Calculations on the reaction Ta(NH2)F2* + H* → Ta(NH2)F* + HF* on N-terminated ε-TaN(10-11) with rev-vdW-DF2 (remark: freeing the products takes more than this barrier; a reactant or product has no intact minimum) yield a breaking Ta-F bond distance at the TS of 3.22 Å, a forming F-H bond distance at the TS of 1.01 Å, an imaginary frequency of the transition state (magnitude, rigid slab) of 82 cm⁻¹, a net Bader charge of the adsorbate at the transition state of 0.43 e and a ΔE_ZPE‡ for the forward reaction of 0.02 eV.